Simulation summary

C in Fd-3m, Mo on C's site, charge +1, spin 1/2, about C2v symmetry, nucleus: C with 4 C at 1.54 to 1.56 Å, 2.94 Å from the atom with the most spin, mean of 4 alike / DD-PBE0 on HSE06 geometries / ¹³C isotropic hyperfine parameter a_iso 0.99 MHz / ¹³C anisotropic hyperfine parameter b (A∥ = a + 2b) 0.77 MHz / spin-up minus spin-down electron count in the atom's Voronoi cell 0.002 electrons
4H-silicon carbide, complex formed by interstitial hydrogen and a vanadium-for-silicon substitution, 4H polytype, charge +1, spin 1/2, on the quasi-cubic site of Si, about C1 symmetry, nucleus: C with 4 Si at 1.85 to 1.89 Å, 3.95 Å from the atom with the most spin / HSE06 / ¹³C isotropic hyperfine parameter a_iso 8.25 MHz / ¹³C anisotropic hyperfine parameter b (A∥ = a + 2b) 1.19 MHz / spin-up minus spin-down electron count in the atom's Voronoi cell 0.009 electrons / s contribution to the site's PAW-sphere spin magnetisation 0.001 electrons / N_p↑ − N_p↓ in the atom's PAW sphere 0.005 electrons